## La5Ni2Sn (space group I4/mcm, no. 140)
r2SCAN meta-GGA results
B_0: 47 GPa

## Fr2LaInBr6 (space group Fm-3m, no. 225)
r2SCAN+rVV10 results
atomic volume: 43 Å3/atom